DFT results

We ran DD-r2SCANH on sulfur incorporated on the bromine sublattice (SBr) (site 3 of 6) in GaRbBr6 (space group #1) (1/18 substitution) and found that its theoretical gap between filled and empty levels is 4.100 eV, its net spin moment of the cell is 1 μB and its largest spin moment on one atom is 0.512 μB.
When silicon incorporated on the antimony sublattice (SiSb) (site 1 of 3) in Al5GaAs3Sb3 (space group #25) (1/6 substitution) is calculated with LDA (remark: doubtful: it includes the strain energy of another functional's geometry), the substitution energy is 1.00 eV.
When a Ga-for-Tc substitution in TcSrO3 (space group C2/m, No. 12) (1 out of 6) is calculated with HSEsol (remark: doubtful: the cell isn't fully relaxed), the theoretical widest gap near the Fermi level is 1.235 eV and the theoretical gap between filled and empty levels is 1.235 eV.
When the (101) surface of CuAl2Se4 (space group I-42m) (9.5 Å film) is calculated with PBEsol, the theoretical band gap is 0.00 eV.
When the (10-10) face of Rh4TiMg3 (space group #166) (6.3-Å-thick slab) is calculated with mBEEF, the work function is 4.15 eV.
We ran PBEsol on the (10-11) face of NiTaSi (space group #166) (13.2-Å-thick slab) and found that its density of states within about 0.2 eV of the Fermi level is 0.754 states/eV per atom.
We ran MS1 on the (100) face of AgAuPdY (space group #119) (4.2-Å-thick slab) (remark: doubtful) and found that its density of states within about 0.2 eV of the Fermi level is 0.417 states/eV per atom.
We ran PET-OMat-S (machine-learned potential) on a neutral missing palladium atom (VPd) (site 3 of 4) in Pd9Zr2Ca (space group #123) (24-atom supercell, referenced to the pure elements) and found that its formation energy is 2.05 eV.
When Cd5S3Te2 (space group Imm2) is calculated with PET-OMat-S (machine-learned potential), the formation energy is -0.55 eV/atom.
We ran HSE06 on bismuth incorporated on the lead sublattice (BiPb) in Pb3La5S (space group #193) (1/12 substitution) and found that its density of states within about 0.4 eV of the Fermi level is 0.530 states/eV per atom.
We ran LDA on molybdenum incorporated on the tellurium sublattice (MoTe) (site 1 of 3) in monoclinic arsenic tritelluride (1/18 substitution) (remark: doubtful) and found that its net spin moment of the cell is 0.002 μB and its largest spin moment on one atom is 0.001 μB.
We ran HSE06 on the (11-20) surface of RbIrTe2 (space group R-3m) (8.2 Å film) and found that its theoretical band gap is 0.84 eV.